DFT results

r2SCAN run on BCo2Fe in Pnma, (021) surface finished: work function = 4.6 eV
r2SCAN run on RaPd3P2 in C2/m, (51-2) surface finished: work function = 3.1 eV
r2SCAN run on Co4Zn3 in I4/mmm, (001) surface finished: work function = 4.0 eV
r2SCAN run on CoV8 in R-3, (10-11) surface finished: work function = 4.0 eV
r2SCAN run on CoFe6Ge in R-3m, (11-20) surface finished: work function = 4.8 eV
r2SCAN run on CaPtGe in Pnma, (210) surface finished: work function = 3.4 eV
r2SCAN run on AsCoHf2 in P21/m, (012) surface finished: work function = 3.9 eV
r2SCAN run on trigonal CTi2 in R-3m, (10-14) surface finished: work function = 3.9 eV
r2SCAN run on CuGeSi3Zr2 in Cmcm, (171) surface finished: work function = 4.4 eV
r2SCAN run on arsenopyrite-type RuSbTe in P21/c, (001) surface finished: work function = 4.9 eV
r2SCAN run on ScTi2Co3 in P4/mmm, (110) surface finished: work function = 4.1 eV
r2SCAN run on Pt3Rh in I4/mmm, (111) surface finished: work function = 5.3 eV
r2SCAN+rVV10 run on BaIn3Ir2 in Cmcm, (100) surface finished: work function = 2.7 eV
r2SCAN run on KSbO3-type Bi3Ir3O11, (100) surface finished: work function = 4.6 eV
r2SCAN run on AlC2Ta3 in P63/mmc, (10-10) surface finished: work function = 3.9 eV
r2SCAN run on DyPt2Si2 in I4/mmm, (101) surface finished: work function = 3.5 eV
r2SCAN run on BaIn6 in Cmmm, (010) surface finished: work function = 2.9 eV
r2SCAN run on ZrTaSb in I4/mmm, (001) surface finished: work function = 3.2 eV
r2SCAN run on AsCoMo in Pnma, (210) surface finished: work function = 4.5 eV
r2SCAN+rVV10 run on Bi2Ca3O in Cmcm, (021) surface finished: work function = 3.9 eV
r2SCAN run on CoGaSn in Pnma, (010) surface finished: work function = 4.5 eV
r2SCAN run on B2C3Ni2Th3 in I4/mmm, (110) surface, without spin polarization finished: work function = 3.0 eV
PBEsol run on Al12Fe7 in P-1, (100) surface finished: work function = 4.2 eV
r2SCAN run on Be3Co4Ta in P4/mmm, (111) surface, without spin polarization finished: work function = 4.6 eV